First-principles data

Crystal  Case  Theory  Remark  (+2/+1) charge transition level above the a-InGaZnO4 VBM [eV]
an O vacancy with added NH near the interface of amorphous SiO2 on amorphous InGaZnO4  0.8 Å into the amorphous InGaZnO4 from interface 1  r2SCAN  one site in one model; a metastable level in HSE06; includes a wider rearrangement of the stack; the same calculation in HSE06 missed its lab check  0.65